{"formula": "Sr/CdTe(110) Schottky contact", "xc": "r²SCAN", "interface energy [J/m²]": -3.77}
{"formula": "orthorhombic AgCuS(110) on a tetragonal SrO2(001) substrate, fit 2", "xc": "r2SCAN+rVV10 with HSE06 band edges", "valence offset (film less substrate) [eV]": 2.05, "conduction offset (film less substrate) [eV]": -1.52}
{"formula": "P42/nmc ZrO2(100) on F-43m TiPtSn(110)", "xc": "r2SCAN+rVV10", "work of separation [J/m²]": 1.87, "shortest distance across [Å]": 1.80, "interface dipole [eV]": -1.78}
{"formula": "Ni2Ir", "sg": "Cmcm, No. 63", "xc": "r²SCAN", "largest atomic moment [μB]": 0.80, "magnetisation [T]": 0.64, "size of the spin polarisation at Fermi level [%]": 37, "lead of parallel spins over the best other order [meV per magnetic atom]": 4}